{"compound": "Sr2MnP2", "space_group": "Ibam", "method": "DFT-PBE", "density [g/cm³]": 3.89, "energy above competing phases [meV/atom]": 2, "cohesive energy [eV/atom]": 3.74}
{"compound": "Na2AgPb", "space_group": "Cmcm, No. 63", "method": "DFT-r2SCAN", "volume [Å³ per atom]": 26.3}
{"compound": "Cs3FeCl5", "space_group": "I4/mcm", "method": "r²SCAN+U+rVV10", "remark": "the magnetic order is undecided", "net moment [μB per atom]": 0.44}
{"compound": "Nb3Au2", "space_group": "I4/mmm, No. 139", "method": "DFT-r2SCAN", "theoretical band gap [eV]": 0.00}
{"compound": "Sc6ReO12", "space_group": "R-3, No. 148", "method": "DFT-r2SCAN", "net moment [μB per atom]": 0.00}
{"compound": "CsFeSiO4", "space_group": "F-43m, No. 216", "method": "r²SCAN+U", "largest atomic moment [μB]": 3.80, "magnetisation [T]": 0.00, "lead of parallel spins over the best other order [meV per magnetic atom]": -19}
{"compound": "AsN", "space_group": "Pca21", "method": "r²SCAN+rVV10", "theoretical band gap [eV]": 1.71}
{"compound": "Nd4ZnGa3", "space_group": "Im-3m", "method": "DFT-r2SCAN", "shear modulus [GPa]": 34.7, "Young's modulus [GPa]": 87.9}
{"compound": "BaZnSn2S6", "space_group": "P1, No. 1", "method": "DFT-HSE06", "theoretical least direct gap [eV]": 2.85}
{"compound": "TiVBr2Cl2", "space_group": "P2/c, No. 13", "method": "r²SCAN+U+rVV10", "energy of formation [eV per atom]": -1.40}
{"compound": "CrCoB2", "space_group": "Pmmn, No. 59", "method": "DFT-PBE", "energy of formation [eV per atom]": -0.46}
{"compound": "KBaRe2O6", "space_group": "Fm-3m, No. 225", "method": "DFT-r2SCAN", "theoretical band gap [eV]": 0.00}